crystal & functional & remark & work per unit area to separate the interface into two free surfaces [J/m2] \\
\hline
hexagonal C(0001) on Ar(111) & r2SCAN+rVV10 & this method failed a lab check: work of separation & 0.18 \\